the study of a defect (r2SCAN+rVV10, against HSE06's band edges) gives Pd at the Ag position (Pd_Ag) in AgSbS [#62] a defect formation energy E_f (E_F at midgap, most favorable chemical potentials) of 1.37 eV. r2SCAN gives Ti3Hg2C2 [R-3m] a modulus of rigidity of 71 GPa and a Young's modulus of 182 GPa. r2SCAN predicts that CoIr₂ [#164] has a heat of formation of 0.04 eV per atom. PBEsol gives interstitial H in HfTa2B6 [P6/mmm] a binding energy of a single interstitial H atom of -2.24 eV, a V(host + one H atom) − V(host) of 2.8 Å^3 and a change in total magnetic moment of the cell on adding one H atom of 0.00 Bohr magnetons.